DFT results

magnesium manganese boride (Mg2MnB6) (#12), (001) face, 12.3 Å slab
functional: GGA-PBEsol
computed E_gap: 0.00 eV

BaSbO2Cl (#63)
functional: r²SCAN
computed E_gap: 3.39 eV